When ordered CuS₀.₅Te₀.₅ (R3m, rhombohedral) is calculated with mBEEF, the formation enthalpy is -0.1 eV atom⁻¹.
We ran DFT-r2SCAN on ordered Sc₀.₅Al₀.₅N (Pmmm, orthorhombic) and found that its formation enthalpy is -1.8 eV atom⁻¹.
When Al2 K2 S3 Se1 (P1, triclinic) is calculated with WC, the formation enthalpy is -1.3 eV atom⁻¹.
We ran DFT-r2SCAN on C1 Nb2 Si1 (P6₃/mmc, hexagonal) and found that its formation enthalpy is -0.6 eV atom⁻¹.
We ran optB88-vdW on Br2 Cl1 In1 (P1, triclinic) and found that its formation enthalpy is -1.2 eV atom⁻¹.
We ran DFT-PBEsol on Ba1 F6 S1 (C2, monoclinic) and found that its formation enthalpy is -2.5 eV atom⁻¹.
When Ga2SeS (Pmn21) is calculated with PET-MAD-S 1.6 (machine-learned potential), the formation enthalpy is -0.6 eV atom⁻¹.
We ran DFT-r2SCAN on Ag2 Ge1 Mg1 S4 (I4̄, tetragonal) and found that its formation enthalpy is -0.7 eV atom⁻¹.
We ran RPA@r²SCAN on La1 O6 Sr2 Ta1 (R3̄, rhombohedral) and found that its formation enthalpy is -3.3 eV atom⁻¹.
When Be3 Te5 Zn2 (I4̄m2, tetragonal) is calculated with DFT (LDA), the formation enthalpy is -0.4 eV atom⁻¹.
We ran r²SCAN+D3(BJ) on Al3 Ga1 In2 Sb6 (P31m, trigonal) (remark: doubtful: it includes the strain energy of another functional's geometry) and found that its formation enthalpy is -0.2 eV atom⁻¹.
We ran LAK on Ga2 Se1 Te2 (Imm2, orthorhombic) (remark: doubtful: it includes the strain energy of another functional's geometry) and found that its formation enthalpy is -0.5 eV atom⁻¹.
When Cd3Zn2S5 (I-4m2) is calculated with DFT-HSE06 (remark: doubtful: it includes the strain energy of another functional's geometry), the formation enthalpy is -0.8 eV atom⁻¹.
When C1 Cs1 N1 O1 (R3m, rhombohedral) is calculated with DFT-PBEsol, the formation enthalpy is -1.0 eV atom⁻¹.
We ran DFT (LDA) on Rh2 Sc1 Zr1 (Fm3̄m, cubic) and found that its formation enthalpy is -0.9 eV atom⁻¹.
We ran DFT-HSE06 on Au1 Ca1 Sb1 Sr1 (F4̄3m, cubic) and found that its formation enthalpy is -1.0 eV atom⁻¹.
We ran revTPSS on Ag2 Ge1 S4 Si1 (Fmm2, orthorhombic) (remark: doubtful: it includes the strain energy of another functional's geometry) and found that its formation enthalpy is -0.3 eV atom⁻¹.
We ran DFT-HSE06 on Ge1 Mo1 O2 (C2/m, monoclinic) (remark: doubtful: it includes the strain energy of another functional's geometry) and found that its formation enthalpy is -1.1 eV atom⁻¹.
When Rb2InH5 (I4mm) is calculated with DFT (LDA) (remark: doubtful: it includes the strain energy of another functional's geometry), the formation enthalpy is -0.2 eV atom⁻¹.
We ran DFT-HSE06 on Sb1 Se1 Zn1 (Pmn2₁, orthorhombic) (remark: doubtful: it includes the strain energy of another functional's geometry) and found that its formation enthalpy is -0.2 eV atom⁻¹.
When In2AlGaSe4 (C2) is calculated with DFT-r2SCAN, the formation enthalpy is -0.7 eV atom⁻¹.
When B2 W₀.₅Mo₀.₅ (Pm3̄m, cubic) is calculated with DFT-HSE06 (remark: doubtful: it includes the strain energy of another functional's geometry), the formation enthalpy is 0.0 eV atom⁻¹.
We ran PET-OMAD-S (machine-learned potential) on Al2 As3 Ga2 Sb1 (Cmm2, orthorhombic) and found that its formation enthalpy is -0.3 eV atom⁻¹.
We ran DFT-HSE06 on In2Al2PAs3 (R3m) (remark: doubtful: it includes the strain energy of another functional's geometry) and found that its formation enthalpy is -0.5 eV atom⁻¹.